{"compound": "monoclinic ZrO2", "space_group": "P21/c", "system": "N on O's site next to Sc on Zr's site, charge +1, spin 1/2, on the O site with 3 Zr at a mean 2.09 Å, about C1 symmetry, nucleus: Zr with 7 O at 2.08 to 2.28 Å, 3.14 Å from the atom with the most spin", "method": "DD-PBE0 on HSE06 geometries", "remark": "the isotropic part lacks core polarization", "⁹¹Zr anisotropic hyperfine coupling constant b (A∥ = a + 2b) [MHz]": -1.87}
{"compound": "ordered Hf₀.₅Zr₀.₅O₂", "space_group": "Pc", "system": "Al_{Zr}-Al_{Zr}, polar orthorhombic phase, Hf and Zr in alternate (001) planes, charge -1, spin 1/2, about C1 symmetry, nucleus: Zr with 7 O at 2.04 to 2.32 Å, 3.55 Å from the atom with the most spin", "method": "DD-PBE0 on HSE06 geometries", "remark": "this charge is never the stable one; the isotropic part lacks core polarization", "⁹¹Zr anisotropic hyperfine coupling constant b (A∥ = a + 2b) [MHz]": -0.53}